| crystal | space group | case | functional | result | measured |
|---|---|---|---|---|---|
| CdMgSe2 | I-42d | - | DFT-HSE06 | volume 27.6 Å3/atom | - |
| Ti3HfP2 | I4mm | - | DFT-PBEsol | frequency of the lowest Γ-point optical mode (negative values denote imaginary frequencies) 135.0 cm^-1 | - |
| xenon | Im-3m | - | SCAN | calculated smallest direct gap 6.879 eV | Xe (solid, Fm-3m): band gap = 9.33 eV |
| NiCoAl3 | P3m1 | with the lattice vectors of Al3NiPt | MS0 | calculated E_gap 0.00 eV | - |
| VLiNaF6 | P312 | - | PET-OMat-S (machine-learned potential) | C11 58.05 GPa; C12 43.31 GPa; C13 36.05 GPa; C33 89.86 GPa; C44 3.76 GPa | - |
| AlAg2Ti | P4/mmm | - | DFT-PBEsol | volume 16.2 Å3/atom | - |
| Cs2Au2HfSe4 | C222 | on the lattice of Cs2Ag2HfSe4 | DFT-HSE06 | calculated E_gap 1.80 eV | - |
| InCu2TlCl6 | R-3 | - | DFT-PBEsol | volume 26.9 Å3/atom | - |
| PtHf2Se4Te2 | Cm | - | rev-vdW-DF2 | volume 25.8 Å3/atom | - |
| IrBaGeO6 | P312 | -1% (0001) biaxial strain | DFT-r2SCAN | calculated E_gap 0.00 eV | - |
| In3Pt2Co | P-3m1 | - | DFT-HSE06 | calculated E_gap 0.00 eV | - |
| MoCo3Si4 | R3 | - | BLYP | N(E) within ~0.2 eV of EF 0.759 states/eV per atom | - |